Computed values

With r2SCAN, we obtain for Mg2PtZn3 in R-3m an electronic density of states near the Fermi level (within about 0.2 eV) of 0.250 states/eV per atom. Calculations on NiCuAl in Cmcm ((010) in-plane biaxial strain of +2.4%) with HSE06 yield an electronic density of states near the Fermi level (within about 0.2 eV) of 0.220 states/eV per atom, a strain energy per atom of 11.46 meV per atom and an average in-plane stress (tensile positive) of 6.279 GPa. With OFR2, we obtain for CaAu2 in Imma an electronic density of states near the Fermi level (within about 0.2 eV) of 0.311 states/eV per atom. With mBEEF, we obtain for HfSnSe2Te2 in C2/m an electronic density of states near the Fermi level (within about 0.2 eV) of 0.414 states/eV per atom. With LDA, we obtain for YFeSi in P4/nmm an electronic density of states near the Fermi level (within about 0.2 eV) of 0.860 states/eV per atom. Calculations on ScHfZnIn in P4mm with r2SCAN yield an electronic density of states near the Fermi level (within about 0.2 eV) of 0.655 states/eV per atom, a mean magnitude of the group velocity on the Fermi surface of 2.606 10⁵ m/s, a directionally averaged bare plasma frequency of 2.790 eV, a bare in-plane plasma frequency ωp,ab of 3.046 eV, an unscreened plasma frequency along c of 2.187 eV and a mean ρ0 × λ over crystal directions of 20.15 10⁻¹⁶ Ω m². With r2SCAN-L, we obtain for Ti2PtPdGa2 in P-6m2 (P = 8 GPa) an electronic density of states near the Fermi level (within about 0.2 eV) of 0.598 states/eV per atom. Calculations on L12 CrPd3 with BLYP (remark: not the ground state) yield an electronic density of states near the Fermi level (within about 0.2 eV) of 1.608 states/eV per atom, a mean magnitude of the group velocity on the Fermi surface of 2.386 10⁵ m/s, a spin polarization around the Fermi energy of 51.36 % and a maximum local spin moment of 3.112 μB. Calculations on ZrRhPtIn in I-4m2 with vdW-DF-cx yield an electronic density of states near the Fermi level (within about 0.2 eV) of 0.480 states/eV per atom and a mean magnitude of the group velocity on the Fermi surface of 2.217 10⁵ m/s. Calculations on ZrNb3C2N2 in P4/mmm (with the lattice vectors of TiNb3C2N2) with r2SCAN yield an electronic density of states near the Fermi level (within about 0.2 eV) of 0.346 states/eV per atom. Calculations on Al5N2P2As in R3m (uniaxial strain ∥ [1-100]: -3%) with HLE17 yield an electronic density of states near the Fermi level (within about 0.2 eV) of 0.024 states/eV per atom. With TM, we obtain for Y2Si3 in Fdd2 an electronic density of states near the Fermi level (within about 0.2 eV) of 0.408 states/eV per atom. With HSE06, we obtain for Y3PSe2 in P-3m1 an electronic density of states near the Fermi level (within about 0.2 eV) of 0.327 states/eV per atom. Calculations on Pd3In in Pm-3m ([001] axis strained by +2%, remaining dimensions unchanged) with PBEsol yield an electronic density of states near the Fermi level (within about 0.2 eV) of 0.842 states/eV per atom, a mean magnitude of the group velocity on the Fermi surface of 3.449 10⁵ m/s, a strain energy per atom of 3.717 meV per atom and a σ (uniaxial, tension positive) of 3.786 GPa. Calculations on Ta3VC2 in Pm with rev-vdW-DF2 yield an electronic density of states near the Fermi level (within about 0.2 eV) of 0.329 states/eV per atom. With r2SCAN, we obtain for NbWSiC3 in P3m1 ((10-10) in-plane biaxial strain of -1.6%) an electronic density of states near the Fermi level (within about 0.2 eV) of 0.390 states/eV per atom, a strain energy per atom of 9.251 meV per atom and an average in-plane stress (tensile positive) of -7.532 GPa.